Computed values

## Bi₃SbSe₆ (P2₁/m)
MACE-MPA-0 (machine-learned potential) results
B0: 21 GPa